Within DFT-PBE, ordered In0.75Ga0.25N [Pm, #6] (+1.5% biaxial (001) strain at constant perpendicular cell length) is found to have an energy relative to the unstrained cell of 5.800 meV/atom and a mean in-plane stress, positive in tension of 4.201 GPa. Within PET-MAD-S 1.6 (machine-learned potential), TiWO4 [Cmmm, #65] (uniaxial strain ε = +3% along [001]) is found to have a volume of 11 Å³ per atom. Within optB88-vdW, CdNb [Pmma, #51] is found to have a density of states within about 0.2 eV of the Fermi level of 0.819 states/eV per atom and a mean Fermi velocity of 3.722 10⁵ m/s. Within DFT-PBE, MnCa2Si3 [P6/mmm, #191] is found to have a largest spin moment on one atom of 3.780 μB. AlGa2In3N6 [P3m1, #156] was studied in GFN1-xTB (tight binding), where its lowest optical phonon at the zone centre (negative if imaginary) equals 39.27 cm⁻¹. GaB2N3 [P-6m2, #187] was studied in r²SCAN+D3(BJ), where its density of states within about 0.4 eV of the Fermi level equals 0.230 states/eV per atom. Within DFT-PBEsol, SnIn [P63/mmc, #194] is found to have a volume of 28 Å³ per atom. Within DFT-PBE, B1 LaN is found to have a density of 6.796 g/cm³, a mean distance to the nearest neighbour of 2.653 Å, a lattice constant a of 5.307 Å and a mean distance from the La site to its 6 nearest neighbours of 2.653 Å. When it is measured, the density is 6.85 g/cm³ (cubic, theoretical density) and a = 5.3 Å (NaCl type). AlGaIn2O6 [R3, #146] was studied in PBE+D3, where its hole mass (harmonic mean over directions) equals 1.969 m_e. Sn2YKO6 [Fm-3m, #225] was studied in DFT-PBEsol, where its lowest optical phonon at the zone centre (negative if imaginary) equals -295.6 cm⁻¹. Within DFT-r2SCAN, MnNi [P4/mmm, #123] (uniaxially strained by +1.5% along [001], zero transverse strain) (remark: doubtful) is found to have a density of states within about 0.4 eV of the Fermi level of 0.678 states/eV per atom. A freestanding sheet of Sn2CdO3 (fixed MgSn2O3 cell) was studied in DFT-HSE06, where its calculated band gap equals 2.1 eV.